DFT results

With PET-OMat-S (machine-learned potential), we obtain for Pb2Fe2OS2F2 (space group I4/mmm) (-3% biaxial strain in the (001) plane) (remark: without LO-TO splitting) a maximum zone-center phonon frequency (no LO-TO splitting) of 621 cm-1.
With LDA, we obtain for HfRuI6 (space group P-31m) (+0.75% biaxial strain in the (0001) plane) (remark: without LO-TO splitting) a maximum zone-center phonon frequency (no LO-TO splitting) of 214 cm-1.
With MACE-MPA-0 (machine-learned potential), we obtain for Y2Ag2Te (space group P-6m2) (on the lattice of Y2Cu2Te) (remark: without LO-TO splitting) a maximum zone-center phonon frequency (no LO-TO splitting) of 295 cm-1.
Calculations on Ir3Al5 (space group P2/m) with HSE06 (remark: without LO-TO splitting) yield a maximum zone-center phonon frequency (no LO-TO splitting) of 450 cm-1.
With PBEsol, we obtain for Sr2CN2I2 (space group C2/m) (remark: without LO-TO splitting) a maximum zone-center phonon frequency (no LO-TO splitting) of 2040 cm-1.
Calculations on Ta2Ni (space group P4/nmm) with MACE-MPA-0 (machine-learned potential) (remark: without LO-TO splitting) yield a maximum zone-center phonon frequency (no LO-TO splitting) of 171 cm-1.
Calculations on HgNi (space group Pm-3m) with vdW-DF3-opt2 (remark: without LO-TO splitting) yield a maximum zone-center phonon frequency (no LO-TO splitting) of 178 cm-1.
Calculations on ordered In0.4Ga0.6Sb0.2As0.8 (space group R3m) with r2SCAN (remark: without LO-TO splitting) yield a maximum zone-center phonon frequency (no LO-TO splitting) of 254 cm-1.
With PBEsol, we obtain for ordered Cd0.2Hg0.4Zn0.4S (space group R3m) (remark: without LO-TO splitting) a maximum zone-center phonon frequency (no LO-TO splitting) of 329 cm-1.
Calculations on Ga3PSb2 (space group P3m1) with PBEsol (remark: without LO-TO splitting) yield a maximum zone-center phonon frequency (no LO-TO splitting) of 339 cm-1.
With r2SCAN, we obtain for Cu3TaSe3Te (space group R3m) (remark: without LO-TO splitting) a maximum zone-center phonon frequency (no LO-TO splitting) of 278 cm-1.
Calculations on Xe (space group P63/mmc) with rVV10 (remark: without LO-TO splitting) yield a maximum zone-center phonon frequency (no LO-TO splitting) of 55 cm-1.